Relaxed structures from a DFT study of these cases:
- an O vacancy with added NH near the interface of SiO2 on Si(001) (model 2)
- an O vacancy near the interface of SiO2 on Si(001) (model 2)

They can include metastable forms and reference structures, such as a clean host or a free molecule. Learned potentials proposed many of the starting structures, and made any amorphous part.

A periodic cell (H7NO83Si167, charge +1, net moment 1 μB), relaxed in r2SCAN:
258
Lattice="12.1738 0 0 0 12.1738 0 0.0833 -0.0539 29.9199" pbc="T T T"
H 12.128 8.181 0.063
Si 9.064 6.951 0.21
Si 7.017 10.748 0.534
Si 4.112 5.251 0.669
O 7.851 7.934 0.676
Si 0.932 0.405 0.817
O 8.605 5.577 0.936
H 3.525 1.23 1.131
Si 10.062 3.005 1.09
O 3.878 6.803 1.067
Si 11.163 7.753 1.089
Si 4.911 1.76 1.217
Si 0.026 4.093 1.214
O 2.041 11.419 1.151
Si 10.905 11.64 1.257
Si 7.312 8.849 1.94
O 2.985 9.097 1.9
Si 6.146 0.053 2.209
Si 8.736 4.587 2.232
Si 1.134 2.331 2.296
Si 4.738 3.757 2.37
Si 3.544 7.648 2.419
Si 9.921 1.146 2.484
Si 12.055 6.063 2.459
Si 10.991 9.651 2.463
Si 2.511 10.563 2.458
Si 6.739 4.267 3.535
Si 5.593 7.998 3.516
Si 7.93 0.657 3.636
Si 9.031 9.186 3.625
Si 4.357 11.495 3.616
Si 2.959 2.999 3.677
Si 1.794 6.666 3.706
Si 10.277 5.452 3.822
Si 0.63 10.218 3.832
Si 11.649 1.809 3.874
Si 6.133 6.12 4.897
Si 3.679 1.159 4.976
Si 7.31 2.473 4.99
Si 9.641 7.345 5.041
Si 4.939 9.711 5.016
Si 8.493 10.99 5.02
Si 2.396 4.829 5.05
Si 0.049 12.102 5.13
Si 10.976 3.65 5.159
Si 1.225 8.422 5.165
Si 5.491 1.821 6.349
Si 4.293 5.472 6.308
Si 1.899 0.558 6.418
Si 9.115 3.026 6.425
Si 7.858 6.696 6.407
Si 11.501 7.881 6.433
Si 3.104 9.087 6.405
Si 6.709 10.355 6.408
Si 10.34 11.533 6.408
Si 0.621 4.263 6.487
Si 6.099 0.005 7.741
Si 4.888 3.652 7.712
Si 3.683 7.263 7.743
Si 9.742 1.186 7.764
Si 1.254 2.39 7.773
Si 8.507 4.866 7.762
Si 12.15 6.083 7.815
Si 7.283 8.525 7.766
Si 10.944 9.719 7.783
Si 2.486 10.911 7.774
Si 7.928 0.573 9.114
Si 11.589 1.766 9.121
Si 3.076 3.029 9.112
Si 6.691 4.239 9.122
Si 1.835 6.711 9.121
Si 5.466 7.909 9.13
Si 9.113 9.114 9.125
Si 0.633 10.323 9.119
Si 4.3 11.559 9.121
Si 10.323 5.453 9.152
Si 2.452 4.869 10.447
Si 3.671 1.192 10.484
Si 7.296 2.382 10.462
Si 10.951 3.591 10.46
Si 6.106 6.092 10.466
Si 9.737 7.31 10.484
Si 1.24 8.527 10.515
Si 4.876 9.744 10.496
Si 8.532 10.934 10.494
Si 12.198 12.118 10.514
Si 9.124 2.947 11.814
Si 0.613 4.237 11.779
Si 4.279 5.478 11.811
Si 7.916 6.723 11.839
Si 11.55 7.94 11.85
Si 6.704 10.354 11.848
Si 1.871 0.552 11.871
Si 5.493 1.771 11.859
Si 3.059 9.175 11.885
Si 10.369 11.485 11.878
Si 1.26 2.428 13.127
Si 4.894 3.641 13.148
Si 8.507 4.825 13.076
Si 12.152 6.07 13.104
Si 9.725 1.122 13.208
Si 3.718 7.319 13.162
Si 7.368 8.581 13.221
Si 10.984 9.703 13.342
Si 6.04 12.113 13.262
Si 2.437 10.939 13.356
Si 11.617 1.778 14.445
Si 10.301 5.398 14.428
Si 1.812 6.73 14.382
Si 3.088 3.018 14.495
Si 6.744 4.219 14.493
Si 5.554 7.966 14.546
Si 7.887 0.49 14.591
Si 9.117 9.167 14.734
Si 0.602 10.357 14.776
Si 4.28 11.496 14.757
Si 10.982 3.589 15.745
Si 2.518 4.952 15.68
Si 7.419 2.419 15.816
Si 6.217 6.102 15.793
Si 9.562 7.113 15.84
Si 12.144 0.144 16.038
Si 3.677 1.276 15.965
Si 1.199 8.363 15.962
Si 4.889 9.582 16.147
Si 8.5 10.995 16.198
O 7.935 6.463 16.577
Si 0.598 4.459 16.969
Si 4.155 6.021 17.048
Si 5.589 2.004 17.189
Si 9.336 2.701 17.225
Si 11.578 7.301 17.155
Si 10.098 0.322 17.27
H 8.131 5.83 17.305
Si 3.227 8.244 17.297
Si 1.806 0.897 17.353
O 12.177 5.859 17.624
Si 6.757 9.987 17.594
O 5.329 3.364 18.042
O 6.024 0.865 18.243
H 2.178 11.931 18.228
Si 1.464 2.977 18.531
N 9.051 3.677 18.535
O 11.348 8.134 18.511
Si 4.273 4.391 18.713
O 2.999 8.542 18.893
O 2.905 3.582 19.033
Si 6.018 11.651 19.061
O 9.869 10.182 19.2
O 8.848 7.841 19.38
Si 7.298 8.41 19.391
Si 10.465 11.677 19.423
O 6.269 7.141 19.526
Si 10.244 8.664 19.551
O 4.515 11.415 19.627
O 0.489 2.908 19.81
O 12.039 11.67 19.868
O 4.886 4.952 20.092
Si 8.882 3.346 20.166
O 7.047 11.775 20.302
O 7.886 2.077 20.439
Si 2.932 8.35 20.508
H 7.127 9.223 20.616
O 9.625 0.123 20.656
Si 5.378 6.377 20.679
O 2.299 0.052 20.801
O 10.286 2.939 20.91
O 1.434 7.929 20.934
Si 8.111 0.595 21.02
O 8.244 4.573 21.046
O 4.062 7.281 20.987
O 10.967 8.659 20.979
Si 3.632 11.307 20.979
Si 11.847 2.757 21.197
O 3.239 9.762 21.207
Si 0.722 12.111 21.188
Si 12.193 7.905 21.728
O 0.102 1.305 21.773
O 11.724 6.366 21.79
O 6.274 6.017 21.979
O 4.531 11.757 22.231
O 0.11 3.841 22.297
O 0.653 10.976 22.31
Si 7.322 4.813 22.352
H 7.935 0.508 22.472
O 6.562 3.433 22.77
Si 11.995 5.279 22.944
O 0.112 8.623 23.185
Si 12.216 10.2 23.572
O 8.196 5.246 23.655
O 1.135 5.78 23.72
Si 4.582 0.026 23.78
O 4.947 1.591 23.781
O 10.704 10.74 23.793
O 10.786 5.312 23.996
Si 6.103 2.653 24.115
O 3.127 11.916 24.43
Si 9.414 4.795 24.629
O 5.698 11.402 24.618
O 9.544 3.18 24.728
O 7.322 1.856 24.842
O 8.196 10.645 24.767
O 0.955 10.48 24.887
O 3.22 5.2 25.026
O 5.579 6.363 24.964
O 6.312 8.883 24.951
Si 9.717 11.098 25.025
O 5.488 3.75 25.121
O 9.661 0.54 25.231
Si 1.636 5.397 25.191
Si 6.716 10.396 25.341
Si 8.831 1.919 25.439
Si 4.728 5.102 25.514
Si 2.378 10.972 25.498
O 0.95 3.976 25.615
Si 6.042 7.606 25.884
O 3.311 9.706 25.884
O 9.23 5.452 26.102
O 1.271 6.619 26.197
O 10.294 10.184 26.228
O 2.901 2.436 26.537
O 7.383 7.243 26.711
O 0.439 1.552 26.826
Si 1.371 2.903 26.762
O 2.14 11.745 26.896
O 8.772 2.234 27.024
O 4.866 7.919 26.95
O 6.66 10.544 26.976
H 3.62 2.65 27.141
O 4.716 5.174 27.134
Si 8.28 6.026 27.275
Si 3.727 8.999 27.29
O 12.011 8.502 27.5
Si 1.087 7.431 27.586
Si 11.119 9.872 27.57
Si 0.892 0.227 27.675
O 7.302 4.819 27.764
O 2.421 8.294 27.933
O 11.992 11.209 27.865
O 5.427 2.923 28.081
O 1.164 3.684 28.148
Si 5.768 4.516 28.153
O 5.497 0.299 28.267
O 4.403 10.063 28.325
Si 5.819 10.872 28.347
O 9.275 0.149 28.499
Si 8.872 1.72 28.533
O 9.144 6.599 28.528
O 0.915 6.277 28.734
O 9.996 9.779 28.765
Si 5.861 1.681 29.036
O 1.268 0.74 29.172
O 7.454 1.822 29.3
Si 1.314 4.788 29.293
O 9.878 2.639 29.405
O 5.497 5.123 29.621
Si 9.385 11.088 29.579
O 2.879 4.73 29.769

A periodic cell (H7NO83Si167, charge +1, net moment 1 μB), relaxed in r2SCAN:
258
Lattice="12.1738 0 0 0 12.1738 0 0.0833 -0.0539 29.9199" pbc="T T T"
H 12.144 8.19 0.06
Si 9.079 6.955 0.199
Si 7.029 10.75 0.531
Si 4.128 5.253 0.668
O 7.866 7.937 0.667
Si 0.945 0.407 0.81
O 8.621 5.58 0.925
H 3.535 1.232 1.132
Si 10.075 3.008 1.08
O 3.89 6.805 1.06
Si 11.177 7.757 1.083
O 2.054 11.422 1.144
Si 4.921 1.763 1.215
Si 0.038 4.095 1.21
Si 10.918 11.643 1.251
Si 7.325 8.849 1.933
O 2.999 9.1 1.891
Si 6.159 0.055 2.205
Si 8.749 4.59 2.221
Si 1.146 2.333 2.291
Si 4.75 3.76 2.369
Si 3.556 7.651 2.412
Si 9.933 1.15 2.475
Si 12.067 6.067 2.453
Si 11.003 9.654 2.458
Si 2.525 10.566 2.451
Si 6.753 4.27 3.527
Si 5.605 8 3.507
Si 7.943 0.659 3.628
Si 9.044 9.187 3.619
Si 4.369 11.498 3.61
Si 2.969 3.002 3.672
Si 1.807 6.671 3.697
Si 10.288 5.455 3.814
Si 0.644 10.221 3.825
Si 11.661 1.811 3.867
Si 6.146 6.123 4.889
Si 3.691 1.162 4.968
Si 7.323 2.475 4.982
Si 2.408 4.835 5.043
Si 9.653 7.346 5.035
Si 4.952 9.713 5.009
Si 8.505 10.992 5.012
Si 0.06 12.104 5.123
Si 10.987 3.652 5.152
Si 1.238 8.426 5.159
Si 5.503 1.823 6.339
Si 4.307 5.474 6.299
Si 1.912 0.56 6.409
Si 9.126 3.027 6.418
Si 7.871 6.697 6.399
Si 11.514 7.882 6.426
Si 3.118 9.09 6.398
Si 6.72 10.357 6.4
Si 10.351 11.535 6.4
Si 0.633 4.268 6.476
Si 6.108 0.008 7.732
Si 4.901 3.653 7.702
Si 3.698 7.266 7.735
Si 9.751 1.188 7.756
Si 1.269 2.396 7.758
Si 8.517 4.866 7.757
Si 12.16 6.084 7.809
Si 7.294 8.526 7.758
Si 10.953 9.722 7.775
Si 2.498 10.915 7.766
Si 7.935 0.574 9.106
Si 11.605 1.773 9.102
Si 3.091 3.028 9.1
Si 6.702 4.238 9.117
Si 10.333 5.454 9.145
Si 1.85 6.709 9.11
Si 5.48 7.909 9.125
Si 9.122 9.114 9.117
Si 0.642 10.327 9.107
Si 4.311 11.562 9.116
Si 10.966 3.591 10.449
Si 2.466 4.864 10.435
Si 3.682 1.195 10.48
Si 7.304 2.381 10.459
Si 6.116 6.091 10.464
Si 9.74 7.311 10.476
Si 1.246 8.526 10.496
Si 4.888 9.745 10.489
Si 8.54 10.936 10.486
Si 0.037 12.131 10.494
Si 9.142 2.941 11.801
Si 0.631 4.236 11.766
Si 4.289 5.473 11.806
Si 7.922 6.721 11.839
Si 11.557 7.94 11.83
Si 6.713 10.355 11.845
Si 1.878 0.554 11.862
Si 5.501 1.773 11.862
Si 3.063 9.172 11.865
Si 10.382 11.506 11.853
Si 1.263 2.428 13.123
Si 8.543 4.82 13.064
Si 12.155 6.067 13.084
Si 3.7 7.313 13.145
Si 9.73 1.125 13.208
Si 4.908 3.645 13.158
Si 7.378 8.584 13.224
Si 11.001 9.727 13.293
Si 2.446 10.933 13.337
Si 6.048 12.113 13.269
Si 11.62 1.78 14.449
Si 10.33 5.405 14.427
Si 1.795 6.739 14.376
Si 3.099 2.996 14.494
Si 6.79 4.179 14.487
Si 5.516 7.976 14.523
Si 7.893 0.492 14.605
Si 9.175 9.173 14.687
Si 0.609 10.35 14.743
Si 4.277 11.485 14.751
Si 2.441 4.92 15.649
Si 6.585 6.215 15.618
Si 10.951 3.576 15.758
Si 9.543 7.127 15.812
Si 7.423 2.408 15.866
Si 12.156 0.12 16.01
Si 3.67 1.255 15.973
Si 1.147 8.363 15.963
Si 4.883 9.57 16.149
Si 8.513 10.96 16.166
O 7.993 6.652 16.339
H 5.416 5.94 16.808
Si 0.556 4.439 16.993
Si 10.122 0.247 17.241
Si 5.558 2.012 17.208
Si 3.814 6.004 17.193
Si 11.525 7.289 17.156
Si 9.371 2.598 17.273
Si 3.154 8.314 17.316
Si 1.79 0.875 17.353
O 12.162 5.856 17.625
Si 6.758 9.986 17.578
O 5.215 3.398 17.999
H 2.17 11.911 18.228
O 5.997 0.916 18.31
O 11.312 8.101 18.531
Si 1.398 2.932 18.56
N 9.133 3.414 18.673
Si 4.168 4.339 18.797
O 2.967 8.632 18.91
O 2.829 3.5 19.149
Si 6.028 11.654 19.053
O 9.87 10.167 19.219
O 8.809 7.842 19.418
Si 7.255 8.379 19.375
Si 10.489 11.655 19.412
O 6.222 7.106 19.476
Si 10.215 8.642 19.572
O 4.535 11.384 19.634
O 0.356 2.836 19.786
O 12.059 11.661 19.869
O 4.86 4.911 20.128
Si 8.885 3.246 20.307
O 7.087 11.725 20.271
Si 2.923 8.371 20.522
O 9.654 0.136 20.63
H 7.022 9.181 20.596
O 7.855 2.026 20.67
Si 5.359 6.362 20.662
O 2.318 0.026 20.805
O 4.032 7.259 20.947
O 1.422 7.963 20.941
O 10.941 8.633 21
Si 3.66 11.296 20.993
Si 8.131 0.497 21.074
O 10.266 2.919 21.128
O 8.221 4.543 21.057
Si 0.742 12.084 21.196
Si 11.848 2.721 21.253
O 3.279 9.752 21.257
Si 12.182 7.896 21.736
O 0.144 1.275 21.811
O 11.753 6.345 21.777
O 6.275 6.04 21.958
O 4.565 11.777 22.23
O 0.209 3.834 22.282
O 0.663 10.932 22.3
Si 7.307 4.828 22.359
H 7.98 0.255 22.511
O 6.513 3.479 22.803
Si 12.03 5.261 22.932
O 0.092 8.602 23.2
O 8.201 5.261 23.649
Si 12.216 10.182 23.575
O 1.146 5.791 23.729
Si 4.591 0.032 23.785
O 4.933 1.601 23.8
O 10.712 10.746 23.791
O 10.8 5.272 23.962
Si 6.087 2.665 24.135
O 3.131 11.899 24.415
Si 9.422 4.794 24.613
O 5.708 11.41 24.624
O 9.536 3.18 24.727
O 7.319 1.856 24.829
O 8.205 10.635 24.77
O 6.309 8.886 24.946
O 0.961 10.466 24.884
O 3.227 5.208 25.043
O 5.59 6.357 24.973
Si 9.723 11.098 25.024
O 9.656 0.54 25.228
O 5.483 3.741 25.169
Si 1.642 5.402 25.2
Si 6.722 10.396 25.341
Si 8.824 1.918 25.435
Si 4.732 5.106 25.537
Si 2.384 10.963 25.492
O 0.957 3.978 25.615
Si 6.053 7.609 25.884
O 3.32 9.702 25.885
O 9.25 5.463 26.085
O 1.274 6.622 26.205
O 10.307 10.186 26.226
O 2.908 2.436 26.538
O 7.403 7.254 26.7
O 0.446 1.556 26.824
Si 1.379 2.905 26.762
O 2.145 11.746 26.884
O 8.761 2.231 27.02
O 4.882 7.924 26.955
O 6.668 10.543 26.976
H 3.629 2.655 27.138
O 4.722 5.189 27.156
Si 8.298 6.034 27.261
Si 3.739 9.001 27.292
O 12.023 8.506 27.505
Si 1.097 7.435 27.593
Si 11.129 9.876 27.57
Si 0.902 0.229 27.669
O 7.316 4.83 27.752
O 2.434 8.296 27.937
O 12.002 11.212 27.865
O 5.447 2.931 28.082
O 1.174 3.689 28.147
Si 5.786 4.524 28.158
O 5.512 0.305 28.264
O 4.412 10.07 28.324
Si 5.829 10.876 28.347
O 9.284 0.151 28.494
Si 8.879 1.721 28.529
O 9.162 6.604 28.516
O 0.929 6.282 28.742
O 10.004 9.782 28.763
Si 5.874 1.685 29.037
O 1.283 0.742 29.165
O 7.467 1.822 29.308
Si 1.331 4.79 29.293
O 9.89 2.643 29.394
O 5.523 5.123 29.63
Si 9.395 11.092 29.576
O 2.898 4.728 29.763

A periodic cell (H7NO83Si167, charge -1, net moment 1 μB), relaxed in r2SCAN:
258
Lattice="12.1738 0 0 0 12.1738 0 0.0833 -0.0539 29.9199" pbc="T T T"
H 12.108 8.164 0.034
Si 9.06 6.956 0.221
Si 7.026 10.748 0.543
Si 4.099 5.245 0.662
O 7.845 7.942 0.667
Si 0.943 0.407 0.8
O 8.588 5.575 0.919
O 3.854 6.798 1.044
H 3.528 1.237 1.097
Si 10.052 3.009 1.066
Si 11.16 7.755 1.087
O 2.051 11.422 1.13
Si 4.914 1.762 1.208
Si 0.013 4.096 1.214
Si 10.915 11.644 1.239
Si 7.312 8.851 1.948
O 2.987 9.104 1.867
Si 6.147 0.059 2.209
Si 8.731 4.588 2.223
Si 1.135 2.335 2.28
Si 4.736 3.761 2.36
Si 3.538 7.654 2.402
Si 2.516 10.567 2.446
Si 9.921 1.154 2.459
Si 12.053 6.07 2.455
Si 10.995 9.662 2.452
Si 6.737 4.281 3.522
Si 5.584 8.009 3.495
Si 7.933 0.672 3.623
Si 9.033 9.2 3.612
Si 4.351 11.506 3.605
Si 2.955 3.009 3.667
Si 1.794 6.684 3.693
Si 10.266 5.466 3.807
Si 0.636 10.232 3.816
Si 11.643 1.821 3.856
Si 6.125 6.135 4.879
Si 3.677 1.174 4.963
Si 7.309 2.49 4.974
Si 2.391 4.846 5.036
Si 9.642 7.361 5.031
Si 4.937 9.722 5.001
Si 8.494 11.008 5.005
Si 10.969 3.667 5.142
Si 0.047 12.118 5.116
Si 1.218 8.441 5.156
Si 5.486 1.845 6.335
Si 4.287 5.493 6.293
Si 1.892 0.58 6.404
Si 9.11 3.051 6.413
Si 7.854 6.718 6.386
Si 11.499 7.903 6.425
Si 3.099 9.111 6.386
Si 6.702 10.375 6.387
Si 10.334 11.558 6.394
Si 0.614 4.286 6.471
Si 6.093 0.026 7.722
Si 4.879 3.677 7.702
Si 3.671 7.286 7.725
Si 7.278 8.55 7.75
Si 9.738 1.216 7.751
Si 1.251 2.416 7.756
Si 8.5 4.892 7.75
Si 12.143 6.109 7.805
Si 10.938 9.748 7.768
Si 2.48 10.938 7.756
Si 7.916 0.603 9.093
Si 11.585 1.803 9.105
Si 3.066 3.061 9.101
Si 6.683 4.272 9.108
Si 10.317 5.488 9.139
Si 1.832 6.742 9.109
Si 5.453 7.942 9.103
Si 9.105 9.146 9.108
Si 0.621 10.356 9.098
Si 4.287 11.597 9.104
Si 7.278 2.407 10.443
Si 10.945 3.63 10.445
Si 2.445 4.901 10.438
Si 6.085 6.129 10.445
Si 12.201 -0.017 10.494
Si 3.659 1.228 10.48
Si 9.727 7.348 10.475
Si 1.222 8.567 10.497
Si 4.864 9.778 10.464
Si 8.527 10.975 10.476
Si 9.114 2.978 11.776
Si 0.603 4.289 11.769
Si 4.27 5.52 11.8
Si 7.894 6.766 11.813
Si 11.542 7.979 11.845
Si 6.686 10.394 11.813
Si 1.852 0.598 11.873
Si 5.471 1.824 11.855
Si 3.043 9.224 11.853
Si 10.375 11.527 11.85
Si 8.471 4.846 13.023
Si 1.243 2.486 13.123
Si 12.119 6.107 13.112
Si 3.691 7.375 13.125
Si 9.733 1.167 13.175
Si 4.886 3.701 13.167
Si 7.356 8.637 13.191
Si 6.016 12.145 13.235
Si 10.989 9.757 13.323
Si 2.427 10.979 13.345
Si 11.594 1.866 14.444
Si 10.23 5.444 14.384
Si 1.796 6.8 14.366
Si 7.887 0.503 14.518
Si 3.056 3.109 14.496
Si 6.74 4.292 14.495
Si 5.526 8.004 14.486
Si 9.143 9.175 14.683
Si 0.607 10.386 14.782
Si 4.256 11.558 14.754
Si 7.423 2.412 15.744
Si 2.484 5.041 15.704
Si 10.906 3.668 15.764
Si 6.366 6.241 15.771
Si 9.416 7.112 15.816
Si 12.163 0.213 15.999
Si 3.653 1.366 15.96
Si 1.149 8.381 16.008
Si 4.869 9.617 16.104
Si 8.502 11.007 16.109
O 7.881 6.676 16.415
Si 0.404 4.875 16.849
Si 4.234 6.097 16.954
Si 11.552 7.045 17.001
Si 5.605 2.043 17.126
Si 10.111 0.278 17.206
Si 9.31 2.57 17.155
Si 3.233 8.259 17.284
Si 1.779 1.038 17.361
Si 6.754 10.058 17.521
O 5.539 3.48 17.915
O 5.944 0.965 18.293
O 0.624 4.184 18.334
H 2.177 12.091 18.25
H 7.908 3.776 18.532
Si 4.438 4.474 18.582
O 11.399 7.361 18.616
N 8.783 3.278 18.669
O 10.713 9.908 18.688
Si 1.628 2.99 18.784
O 3.136 3.565 18.886
O 3.05 8.506 18.912
Si 6.001 11.699 19.009
Si 10.698 11.452 19.212
O 8.953 8.066 19.343
Si 7.381 8.519 19.311
Si 10.521 8.465 19.39
O 6.432 7.187 19.465
O 4.526 11.391 19.629
O 12.178 11.813 19.806
O 5.066 4.972 19.991
O 1.179 2.695 20.308
Si 9.119 3.042 20.322
O 7.024 11.816 20.256
O 9.644 11.578 20.446
O 10.719 2.824 20.466
Si 3.055 8.285 20.517
Si 5.566 6.383 20.591
H 7.14 9.291 20.553
O 2.369 0.006 20.94
O 11.152 8.589 20.869
O 8.439 1.724 20.969
O 4.251 7.268 20.972
O 1.595 7.787 21.015
Si 3.702 11.25 21.009
Si 8.325 0.12 21.068
O 8.525 4.299 21.182
O 3.312 9.704 21.233
Si 0.775 12.052 21.217
Si 12.087 2.626 21.298
Si 0.125 7.804 21.701
O 6.524 5.958 21.839
O 11.782 6.271 21.772
O 0.081 1.15 21.955
O 0.621 10.795 22.195
O 4.644 11.675 22.246
Si 7.449 4.71 22.335
O 12.121 3.723 22.465
H 8.188 11.901 22.469
O 6.56 3.4 22.708
Si 11.987 5.235 22.982
O 0.121 8.509 23.176
Si 12.225 10.096 23.519
O 8.221 5.15 23.696
O 1.168 5.701 23.709
Si 4.638 -0.018 23.782
O 4.99 1.551 23.774
O 10.722 10.657 23.766
O 10.796 5.385 24.05
Si 6.147 2.623 24.07
O 3.166 11.875 24.396
O 9.654 3.153 24.744
Si 9.459 4.766 24.672
O 5.738 11.39 24.67
O 7.406 1.849 24.751
O 0.989 10.434 24.805
O 8.229 10.604 24.794
O 5.577 6.347 24.92
O 3.249 5.128 25.012
O 6.334 8.859 24.954
Si 9.758 11.053 25.006
O 5.547 3.723 25.084
O 9.715 0.502 25.18
Si 1.669 5.35 25.189
Si 8.896 1.886 25.404
Si 6.75 10.363 25.372
Si 4.765 5.063 25.484
Si 2.394 10.932 25.453
O 0.968 3.942 25.626
Si 6.047 7.57 25.867
O 3.322 9.669 25.859
O 9.248 5.402 26.144
O 1.315 6.591 26.175
O 10.344 10.159 26.213
O 2.91 2.413 26.572
O 7.381 7.182 26.69
O 0.447 1.518 26.811
Si 1.374 2.872 26.781
O 2.137 11.712 26.842
O 4.871 7.887 26.931
O 8.782 2.183 26.985
O 6.695 10.5 27.001
O 4.763 5.151 27.098
H 3.623 2.626 27.184
Si 8.286 5.993 27.3
Si 3.739 8.975 27.273
O 12.027 8.469 27.475
Si 1.104 7.401 27.568
Si 11.14 9.842 27.571
Si 0.912 0.194 27.66
O 7.322 4.779 27.793
O 2.433 8.272 27.915
O 12.023 11.17 27.865
O 5.423 2.902 28.072
O 5.503 0.277 28.247
O 1.138 3.651 28.159
Si 5.777 4.491 28.156
O 4.415 10.042 28.3
Si 5.836 10.85 28.364
O 9.289 0.127 28.474
Si 8.883 1.696 28.509
O 9.142 6.608 28.53
O 0.917 6.249 28.705
O 10.004 9.761 28.749
Si 5.863 1.656 29.03
O 1.301 0.718 29.144
O 7.46 1.804 29.261
Si 1.305 4.766 29.297
O 9.88 2.633 29.369
O 5.483 5.123 29.602
Si 9.396 11.075 29.573
O 2.881 4.715 29.734
